Computed values

With r2SCAN+rVV10, we obtain for RbTl2ZnBr5 (I4/mcm) an n-type DOS effective mass of 1.1 m₀, a Nc at 300 K of 2.7e+19 cm⁻³, an energy separation to the next conduction band of 0.14 eV, a hole effective mass of 1.3 m₀, a density of states effective mass of holes of 7.0 m₀ and an effective density of states at the valence band edge at 300 K of 4.6e+20 cm⁻³.
Calculations on C₁₀H₆CdN₁₂ (I4₁/amd) with r2SCAN+rVV10 yield a m* of holes parallel to the (001) plane of 14 m₀ and a hole mass parallel to the c-axis of 18 m₀.
With r²SCAN, we obtain for CaPtAl₄Ge₂ (R-3m) a formation energy of -0.68 eV per atom.
Calculations on YAu₄GaAl₂ (R-3m) with r²SCAN yield a spectral position of the reflectivity minimum of 400 nm and a dip reflectivity R_dip of 58 %.
With r²SCAN, we obtain for Mg₂Ir₁₂P₇ (P-6) a formation energy of -0.51 eV per atom.
With r2SCAN+U, we obtain for Ba₂Tb₂Cu₂Ti₂O₁₁ (P4/mmm) an average Bader volume per Ba atom of 21.7 Å^3, an average Bader volume per Tb atom of 13.6 Å^3, an average Bader volume per Cu atom of 9.7 Å^3, an average Bader volume per Ti atom of 6.5 Å^3 and an average Bader volume per O atom of 12.1 Å^3.
Calculations on LiOsO2F2 (P21/c) with r²SCAN yield a separation of the two highest valence bands in the VBM spin channel of 0.00 eV.
Calculations on Sc₉In₂Al (P4/mmm) with r²SCAN yield a formation energy of -0.33 eV per atom.
Calculations on PrVGe₃ (P6₃/mmc) with r²SCAN yield a volume of 19.4 Å³ per atom.
Calculations on CsPbF₃ (R3c) with r²SCAN yield a shear modulus G of 6.9 GPa, a Young's modulus of 19.3 GPa, a Poisson's ratio ν of 0.40, a mass per unit volume of 5.97 g cm⁻³, a hydrostatic bulk modulus of 32.2 GPa and a universal anisotropy index (5G_V/GR + KV/KR − 6) of 0.94. When CsPbF3 (Pm-3m) is measured, the density is 6 g/cm³.
With r²SCAN, we obtain for TaPd₂Zn (P4/mmm) a total DOS at the Fermi energy calculated with SOC of 0.46 per eV per atom.
Calculations on K₂NpPuO₆ (Fm-3m) with r²SCAN yield an E_hull of 48 meV/atom, an energy of cohesion of 5.57 eV per atom, a mass per unit volume of 6.94 g cm⁻³ and a heat of formation with spin-orbit effects included of -2.978 eV per atom.
Calculations on BaMgAuGa₂ (Imm2) with r²SCAN yield an avg. Im ε_inter for λ from 800 to 2500 nm of 27.
With r²SCAN, we obtain for SrAuSn3 (Cmmm) an average Bader charge of Sr of 1.42 e, an average Bader charge of Au of -1.10 e and an average Bader charge of Sn of -0.10 e.
Calculations on AsTe₅ (Cmmm) with r2SCAN+rVV10 yield a theoretical Eg (with SOC) of 0.00 eV.
With r2SCAN+U, we obtain for FeP2O7 (P21/c) a density of states at the Fermi level of 0.31 per eV per atom.